Computed values

third transition state in the aqueous cleavage of the Ge-O bond of Ge(OH)F2-OSiH3 (a cluster model of SiGe's oxide) by H2O2 (keeping its O-O bond), 3 further explicit waters, etchant at 1 mol/L, associative path; at this point: Ge-O forms by B3LYP-D4/C-PCM → Ge–O distance to the leaving group 1.796 Å, magnitude of the unstable-mode frequency 46 1/cm, Ge-O distance (forming bond) 2.840 Å, angle of the bond being formed to the leaving-group bond 75 °
monoclinic ZrO₂ in P2₁/c, No. 14, Os_Zr, charge +1, spin 3/2, about C1 symmetry, nucleus: Zr with 7 O at 2.04 to 2.25 Å, 3.22 Å from the atom with the most spin by PBEsol on HSE06 geometries (remark: hardly checked against measurements for such a metal; the isotropic part is numerically unsure by about 3 MHz; the isotropic part lacks core polarization) → a_iso(⁹¹Zr) -8.41 MHz
zinc-blende CdTe, Mn_Cd by HSE → nearest-neighbor Mn-Te distance (charge state 0) 2.76 Å, distance of the Mn atom from the lattice site, charge 0 0.05 Å
substitutional Co on Ti sites at the (113) twin boundary in C54 TiSi₂, solute coverage 1.4 nm⁻², axes a < b < c by PBEsol + Landauer transport (remark: the same calculation in r2SCAN missed its lab check on pure metals' clean boundaries; may not be converged) → increase in resistance-area product over the clean boundary 0.21 fΩ m², AR 1.87 fΩ m², mean electron reflection probability 52.9 %, Landauer–Büttiker conductance per unit area 0.2829 ×10¹⁵ S/m²
bare rutile GeO2(110), ordered monolayer of the alcohol C8H18O (R-OH → RO* + H*, R = octyl, H* on a surface anion), 2.8 molecules per nm², 1 per cell by rev-vdW-DF2 (remark: not checked against measurements; sensitive to the slab's thickness) → reaction energy per molecule relative to the uncoated surface and gas-phase molecules (negative = favorable) -2.10 eV, ΔE_rxn per unit area (vs uncoated surface + gas, negative if exothermic) -5.9 eV/nm²
magnesium segregated at the Ru(0001)∥Ta-terminated WC-type TaN(0001) coincidence interface, one solute per 1.01 nm² of interface, lattice-matched at 16:13 surface cells with a 13.9° twist, mismatch strain of 2.2% and 2.2% taken up by TaN by r²SCAN (remark: not checked against measurements; an idealized interface, with no sites tried inside the TaN) → lowest segregation energy, referenced to a substitutional site in bulk Ru (negative values favour segregation) -0.37 eV
ZnSe (F-43m) with Cl on 3.12% of the Se sites (6.9×10²⁰ cm⁻³), periodic array of neutral dopants, at the undoped r2SCAN lattice, no spin-orbit coupling by HSE06 on r²SCAN geometries (remark: not checked against measurements) → impurity scattering potential for electrons (rms matrix element times cell volume) at q = 0.55 Å⁻¹ and 1.38 eV from the conduction band edge 31 eV Å³
anatase TiO₂, V_Ti, M_tot = 0 μ_B at q = -2, M_tot = 1 μ_B at q = -3, metastable state at q = -2 by HSE (remark: one charge is never the lowest (negative U); a lower electronic state was found; one vibration describes it poorly; from an extrapolated curve; such values missed their lab check) → mean number of phonons emitted (Huang–Rhys factor) on relaxing in charge state -3 from the charge -2 geometry 100
Zr-doped α-Ga₂O₃ (space group R-3c), 1.56% Zr on the Ga sublattice, 6.5×10²⁰ cm⁻³, periodic charge-neutral doping, pristine r2SCAN lattice constants, SOC not included by LAK on r²SCAN geometries (remark: not checked against measurements) → number of free electrons donated by each dopant atom 1
SiO₂-covered Si(110), added O atom (bonded to 2 Si at 1.62 Å with an angle of 136°; 0.3 Å into the Si from the interface) at interstitial O (charge 0; 0.3 Å into the Si from the interface) in a stack by PBEsol ΔSCF on HSE06 geometries (remark: atoms' shifts narrowly missed their lab check; one small model of the interface; includes this model's interface dipole) → ΔEB(O 1s) referenced to the average line position inside the a-SiO₂ layer without the defect -1.20 eV, initial-state component of the O 1s binding-energy shift, referenced to the average peak position inside the pristine a-SiO₂ 0.02 eV, core-hole screening part of the oxygen 1s XPS peak shift from the mean position inside the defect-free amorphous SiO₂ layer -1.22 eV
an O vacancy near the interface of SiO2 on the polar faces of Al0.25Ga0.75N, 1.1 Å into the amorphous SiO2 from interface 2, the N face, (000-1), of Al0.25Ga0.75N against SiO2, total charge 0, reaction: Si-Si + H2 → Si-H + H-Si by RPBE (remark: one path at one site in one model; not checked against measurements) → forward activation energy 2.50 eV, activation energy for the reverse reaction, Ea,r 1.57 eV, reaction energy (negative = exothermic) 0.92 eV
amorphous Ga-Zn oxide (Ga:Zn = 1:1), Ga atom (bonded to 5 O; 3.86 Å from the defect) at an O vacancy (charge 0; the missing O was bonded to 1 Ga and 3 Zn; nearest metals Zn at 1.4 Å, Zn at 1.8 Å, Zn at 2.1 Å, Ga at 2.2 Å and Ga at 3.5 Å) by r²SCAN (remark: not checked against measurements; a learned potential made the glass; with the core hole its sign may differ) → Ga 1s binding energy shift in the initial-state approximation, relative to the Ga mean in the pristine film 0.34 eV, defect-induced initial-state shift in the Ga 1s binding energy of the same atom 0.25 eV
amorphous In-Zn oxide (In:Zn = 2:1), Zn atom (bonded to 4 O; 3.72 Å from the defect) at an O vacancy with one H 3.7 Å away (charge -1; as H on metal; the missing O was bonded to 1 In and 2 Zn; the metals nearest to the vacant site are Zn at 1.7 Å, In at 1.8 Å, Zn at 1.8 Å, Zn at 3.0 Å and In at 3.4 Å) by r²SCAN (remark: not checked against measurements; a learned potential made the glass; it may ionize in a larger cell; metals trap two of the electrons, and in HSE06 such forms are almost never as stable as charge +1; without the cell's charged background, about 0.2 eV higher per unit of positive charge; with the core hole its sign may differ) → Zn 1s binding energy shift in the initial-state approximation, relative to the Zn mean in the pristine film 0.11 eV, defect-induced initial-state shift in the Zn 1s binding energy of the same atom 0.12 eV
reaction Mo(C6H6)2* → Mo(cyclo[CCHCHCHCHCH])(C6H6)* + H* on Si-terminated tetragonal MoSi2(112) precovered with 19.4 Mo per nm², in-plane cell area 1.65 nm² by r²SCAN+rVV10//rev-vdW-DF2 (remark: the same calculation in rev-vdW-DF2 missed its lab check on clean surfaces' barriers; the surface itself rearranges; an adsorbed state may be short-lived; the barrier may be far too high, as the path may not begin at the reactant's lowest pose) → activation energy from the adsorbed reactant 1.68 eV
Hf₀.₅Zr₀.₅O₂, orthorhombic Pbca, antipolar, V_O site fraction 1.56%, uncompensated, 0% biaxial strain relative to the polar phase's (111) plane, lowest-energy orientation for this phase, one Hf₁₆Zr₁₆O₆₃ SQS cell by GGA-PBEsol (remark: not checked against measurements) → shortest axis of the pseudocubic unit cell 5.017 Å, intermediate pseudocubic lattice parameter 5.050 Å, length of the longest pseudocubic cell edge 5.236 Å
one Y atom on free-standing monolayer 1H-MoS2 with Nb in place of one Mo by rev-vdW-DF2 on r²SCAN+rVV10 geometries (remark: not checked against measurements; assumes that the spin changes freely) → cross-layer diffusion barrier starting at the landing site 5.62 eV
activated complex through which SiBr₄ and AlI₃ exchange ligands in the gas phase to form SiBr₃I and AlBrI₂, on the singlet surface by ωB97X-D3(BJ) → Al-Br distance (forming bond) 2.41 Å, Mayer bond order (MBO) of the Al–Br bond being formed 0.72
Si(110), with one H on each top Si atom, etch step (*Si)(*SiH)Si(OH)2 + H2O(g) + H2O(g) → (*Si)Si(OH)3 + *SiH2 + H2O(g) (H2O breaking the Si-Si chain bond, with a second H2O as the proton's relay; once the site has reacted with 1 H2O), 1.25 nm² cell by transition-state theory on HSE06-D3(BJ)//r²SCAN+rVV10 with a CCSD(T) cluster correction (remark: r2SCAN+rVV10 missed its lab check on barriers) → log10 of the elementary-step rate constant in s⁻¹ from the adsorbed state at T = 25 °C -23.2, log10 of the elementary-step rate constant in s⁻¹ from the adsorbed state at T = 250 °C -8.5, log10 of the elementary-step rate constant in s⁻¹ from the adsorbed state at T = 600 °C -0.7
Al₂O₃ (amorphous, 7.2 surface OH per nm²), Mo atom (in a molecule with no bond to the surface; bonded to 12 C) of intact adsorbed Mo(C6H6)2, surface concentration Γ = 0.90 nm⁻² by PBEsol ΔSCF on r²SCAN+rVV10 geometries (remark: not checked against measurements; one small patch, and a learned potential made the glass; the surface is metastable, as it has a lower form; less sure for a transition metal in a compound) → Mo 3d5/2 CLS relative to Mo coordinated to 12 C in an isolated Mo(C₆H₆)₂ molecule -0.57 eV
glassy Hf₂Si₂O₅N₂, reaction Si-O + H2 → Si-H + H-O of one molecule with one Si-O bond, at one 1.63 Å bond picked for a low product, with the attacked Si bonded to 1 O and 3 N, and the leaving O to 1 Si and 2 Hf at angles of 123° and 126° to the bond by r²SCAN on r²SCAN+rVV10 geometries (remark: the same calculation in r2SCAN+rVV10 missed its lab check on reaction energies; a learned potential made the glass; other bonds change too; the search is unsure in glasses with a metal) → energy of the product minus that of the free molecule plus the empty glass 0.19 eV
gas-phase abstraction MoHCp(CO)3 + NH2 → MoCp(CO)3 + NH3 by collision theory for hard spheres 5 Å across (remark: not checked against measurements; no saddle was found, and the real rate may be far lower; one step's saddle wasn't found in DFT) → upper limit to log₁₀ k at 100 °C (high-pressure limit, k in cm³ molecule⁻¹ s⁻¹) -9.2, upper limit to log₁₀ k at 200 °C (high-pressure limit, k in cm³ molecule⁻¹ s⁻¹) -9.2, upper limit to log₁₀ k at 300 °C (high-pressure limit, k in cm³ molecule⁻¹ s⁻¹) -9.2, upper limit to log₁₀ k at 400 °C (high-pressure limit, k in cm³ molecule⁻¹ s⁻¹) -9.1
Sc in place of one Rh atom 2.2 Å below the stepped Rh(211) surface by BEEF-vdW on rescaled rev-vdW-DF2 geometries (remark: the same calculation in rev-vdW-DF2 missed its lab check on pure metals) → Sc-for-Rh substitution energy vs. solid scandium and rhodium -2.47 eV, segregation energy relative to the equivalent site 4.5 Å below the surface (negative if this site is favored) -0.50 eV
amorphous InGaZnO_x (In/Ga/Zn molar ratio 2/1/1), O atom (bonded to 2 In and 1 Ga; 2.84 Å from the defect) at an O vacancy (charge 0; the missing O was bonded to 3 In and 1 Zn; nearest metals Zn at 1.5 Å, In at 2.1 Å, In at 2.1 Å, In at 2.6 Å and In at 3.5 Å) by r²SCAN (remark: such values missed their lab check; a learned potential made the glass; it may ionize in a larger cell) → ¹⁷O quadrupolar coupling constant C_Q 4.75 MHz, quadrupole asymmetry parameter η 0.27
I2* → 2 I* on Al/Ni-terminated NiAl(110) by harmonic transition-state theory on RPBE//rev-vdW-DF2 (remark: no saddle, as the path falls straight to the products; a reactant or product has no intact minimum) → base-10 logarithm of the per-site reverse rate constant in s⁻¹ at 300 °C and unit coverages -1.1
a-InGaZnO₄ obtained at a quenching rate of 3 K ps⁻¹, O atom (bonded to 1 In, 1 Ga and 1 Zn; 3.17 Å from the defect) at an O vacancy holding two H (charge 0; as two H on metals; the missing O was bonded to 2 In and 2 Zn; nearest metals In at 2.0 Å, Zn at 2.0 Å, Zn at 2.2 Å, In at 2.7 Å and Ga at 3.3 Å) by r²SCAN (remark: such values missed their lab check; a learned potential made the glass) → ¹⁷O quadrupolar coupling constant C_Q 5.20 MHz, quadrupole asymmetry parameter η 0.49
vanadium silicide VSi₂ in P6₂22, No. 180, one Br atom captured by the Si monovacancy, Br coordinated by 5 V and 9 Si, vacancy formation energy included, Br referenced to Br₂ gas and removed Si to elemental Si by RPBE on rescaled r²SCAN geometries (remark: not checked against measurements) → solution energy without ZPE correction 3.72 eV, solution energy E_sol with r²SCAN ZPE 3.75 eV
Ce-doped α-Ga₂O₃ (space group R-3c), 1.56% Ce on the Ga sublattice, 6.5×10²⁰ cm⁻³, periodic dopants in the neutral charge state, lattice vectors of the r2SCAN-relaxed undoped host by r²SCAN (remark: not checked against measurements; dopant states pin the Fermi level, so the carrier count is an estimate) → difference in Fermi level depth in the conduction band (with SOC minus without, undoped host, rigid bands, equal electron count) 0.000 eV
gas-phase reaction CH3C(O)OH + SiCl(OSiH3)3 → HCl + Si(OSiH3)3(OC(O)(CH3)), second reactant: a molecular model of a chloride; surface modeled: silica by ωB97M-V//ωB97X-D3(BJ) (remark: not checked against measurements) → Gibbs free energy of the products relative to the reactants at 100 °C and 1 bar -0.1 kJ mol⁻¹, Gibbs free energy of the products relative to the reactants at 200 °C and 1 bar 3.6 kJ mol⁻¹, Gibbs free energy of the products relative to the reactants at 300 °C and 1 bar 7.1 kJ mol⁻¹, Gibbs free energy of the products relative to the reactants at 400 °C and 1 bar 10.4 kJ mol⁻¹
wurtzite GaN, V_N-Ca_Ga pair, charge +1, spin 1/2, about Cs symmetry, nucleus: Ga with 4 N at 1.92 to 1.98 Å, 3.02 Å from the atom with the most spin, mean of 2 alike by r²SCAN on HSE06 geometries (remark: rough, as it's sensitive to the k-mesh; the isotropic part lacks core polarization; in a test radical the isotropic part was over 25% off the all-electron value) → ⁶⁹Ga isotropic hyperfine coupling 26.8 MHz, anisotropic part (A∥ − a_iso)/2 of the ⁶⁹Ga hyperfine interaction 2.09 MHz
alpha-Ga2O3 in R-3c, As on O's site, with the pure elements as reservoirs by HSE (remark: an unsure finite-size correction; not checked against measurements) → defect formation energy of the +7 charge state for EF at the valence band edge -6.66 eV
monoclinic HfO2(001) between Ti3AlC(001) electrodes, C atom (bonded to 1 Si at 1.99 Å and 5 Ti at 2.01 to 2.10 Å; bonded to the added Si; 2.0 Å into the electrode from the electrode's outer plane) at Si on Ti's site (in the electrode's outer plane) in a stack by r²SCAN ΔSCF (remark: atoms' shifts narrowly missed their lab check; one small model of the interface; atoms move off their sites; the stack's own moments are left out) → C 1s XPS peak position in binding energy (EF = 0, calibrated to one measured peak) 282.31 eV, C 1s CLS vs. the average BE in the defect-free electrode interior 0.32 eV
tetragonal (P42/nmc) Hf0.5Zr0.5O2 with Ba on 3.12% of the cation sites and compensating vacancies on 1.56% of the O sites, clamped to the polar phase's (001) plane at -3% biaxial strain, in its own lowest orientation, one quasi-random Zr16Hf15BaO63 cell by HSE06 on r²SCAN+rVV10 geometries (remark: the same calculation in r2SCAN+rVV10 missed its lab check; the tetragonal cell is distorted, and is tetragonal only on average) → relative energy with respect to the ferroelectric Pca2_1 film 9.4 meV per formula unit